* monoclinic hafnium oxide, P<sub>O</sub>, 3-fold Hf-coordinated O site, mean distance 2.08 Å, total magnetic moment 1 μB for q = 0 and 0 μB for q = -1: r2SCAN meta-GGA (remark: one charge is never the lowest (negative U); the host also self-traps holes; such energies were too low in their lab check) vertical emission energy for radiative hole capture at charge state -1 1.67 eV, vertical absorption energy for exciting a valence band electron to the defect at charge 0 3.46 eV
* amorphous SiO<sub>2</sub> with 4.1 OH/nm², reaction [C2H3O2]* + CoCp2 → C5H5* + [C2H3O2]Co(C5H5) (CoCp2 = bis(cyclopentadienyl)cobalt) at a full inhibitor layer of acetic acid (bound by AcOH + OH* → C2H3O2* + H2O; 3.4 per nm²), less one molecule per cell,, surface cell area 1.45 nm², p = 10 Pa: transition-state theory on r²SCAN+rVV10 (remark: not checked against measurements; a higher saddle may lie on the way; from a constrained structure, not a true saddle; one patch of a glass that a learned potential made; the slab has a lower form; with estimated vibrations) log10 A (s⁻¹), reaction from the adsorbed state, 250 °C 11.2, log10[k(250 °C)/s⁻¹] for the adsorbed precursor state reacting -9.1
* pristine Co(0001), bis(ethylcyclopentadienyl)ruthenium adsorbed on a full inhibitor layer of aniline (bound by aniline → C6H6N* + ½ H2; 2.0 per nm²), slab cell with a surface area of 1.47 nm²: rev-vdW-DF2//r²SCAN+rVV10 (remark: not checked against measurements; the inhibitors move aside, over an unknown barrier) molecular ΔE<sub>ads</sub> (negative for binding) -1.00 eV
* gas-phase dissociation Al(Me-amd) → Al + Me-amd, Me-amd: N,N'-dimethylacetamidinato: r²SCAN-D4//ωB97X-D3(BJ) (remark: not checked against measurements) BDE at 0 K 4.17 eV